Computed values

At the r2SCAN+rVV10 level, H2 adsorbed on a full inhibitor layer of butylphosphonic acid (bound by BuPO3H2 + OH* → PC4H10O3* + H2O; 3.4 per nm²) on amorphous MoO3 with 4.1 OH/nm² (model of the native oxide on Mo) (1.46 nm² cell) (remark: one patch of a glass that a learned potential made; the reference surface relaxed to a lower form) shows a minimum H(molecule)–O(surface) distance of 2.61 Å and a Q_Bader(adsorbate) of 0.00 e.
At the r2SCAN+rVV10 level, bis(N,N'-diisopropylacetamidinato)cobalt adsorbed on a full inhibitor layer of (dimethylamino)trimethylsilane (bound by SiMe3(NMe2) + H* → SiC3H9* + C2H7N; 0.7 per nm²) on methylated amorphous SiO2 (a model of SiOCH), with 2.8 Si-CH3 and 1.4 OH per nm² (1.45 nm² cell) (remark: one patch of a glass that a learned potential made; the slab may have a lower form) shows a minimum H(molecule)–O(surface) distance of 2.49 Å, an elevation of the precursor's Co above the highest non-hydrogen atom of the undisturbed layer of 1.0 Å and a Q_Bader(adsorbate) of 0.01 e.